Q: What does r²SCAN+rVV10 give for the reaction O-SiH2(NEt2)* + H2O → O-SiH(NEt2)(OH)* + H2 (co-reactant's ligand exchange; following O-H* + SiH2(NEt2)2 → O-SiH2(NEt2)* + HNEt2; the grafted Si is bonded to one O of the surface) on (101) face of α-cristobalite (SiO2) bearing 4.9 single silanols (≡Si–OH) per square nanometre (calculated in a cell of 1.63 square nanometers)?
A: The saddle-point distance R(Si···O) of the bond formed in the reaction is 1.78 Å, the saddle-point distance R(H···O) of the bond formed in the reaction is 1.24 Å, the H–H separation in the transition state (bond formed in the reaction) is 0.97 Å, the interatomic O-H distance at the TS for the shorter of two bonds that break is 1.16 Å, the transition-state O-H bond length, longer of the two bonds broken is 1.22 Å and the saddle-point distance R(Si···H) of the bond broken in the reaction is 1.67 Å.

Task: estimate the r²SCAN+rVV10 result for the etch step (*N)(*O)2Si(NH2) + H2O(g) → (*N)(*O)2Si(OH) + NH3(g) (H2O replacing NH2) on amorphous Si2N2O with 1.7 NH2, 3.4 OH and 3.4 NH per nm² (at the Si that starts bonded to O at 1.63, O at 1.64, N at 1.71 and N at 1.72 Å, whose 1.71 Å bond breaks, 1.18 nm² cell) (remark: one patch of a glass that a learned potential made; one site of one small amorphous model; the surface is metastable, as it has a lower form).
Answer: Si-O distance at the transition state (a bond that the reaction forms) 2.15 Å, N-H distance at the transition state (a bond that the reaction forms) 1.17 Å, oxygen–hydrogen separation in the transition state for the bond that breaks 1.36 Å, silicon–nitrogen separation in the transition state for the bond that breaks 1.85 Å and lower-bound value of the transition structure's imaginary frequency 800 cm^-1